{"compound": "Ga4SbAs2P", "space_group": "P-42m", "method": "LAK", "electron effective mass m* [m₀]": 0.06}
{"compound": "ScAlIn2O6", "space_group": "R3", "method": "PBE", "electron effective mass m* [m₀]": 0.31}
{"compound": "Hf2Ti4SiGeO16", "space_group": "I222", "method": "revTPSS", "remark": "doubtful", "electron effective mass m* [m₀]": 0.91}
{"compound": "W2Se3Te", "space_group": "Pmn2_1", "system": "2D sheet, thickness of 2 layers", "method": "LDA", "remark": "doubtful", "electron effective mass m* [m₀]": 0.46}